formula & symmetry & theory & result \\
\hline
Zn$_2$SeTe & I$\bar{4}$2d & PET-OMAD-S (machine-learned potential) & elastic Debye temperature θ$_D$ 238.6 K \\
VAu$_7$ & Fm$\bar{3}$m & PET-OMat-S (machine-learned potential) & B$_0$ 131 GPa \\